First-principles data

Q: What does AM05 give for ordered InAs$_{0.2}$Sb$_{0.8}$ (R3m, no. 160)?
A: The average DOS within approximately ±0.2 eV of the Fermi level is 0.048 states/eV per atom.